| formula | space group | theory | ΔE_mix vs. R3 Y₂ScAlO₆ and R3 In₂ScAlO₆ [meV atom⁻¹] |
|---|---|---|---|
| YInScAlO₆ | R3 | r2SCAN meta-GGA | 10.58 |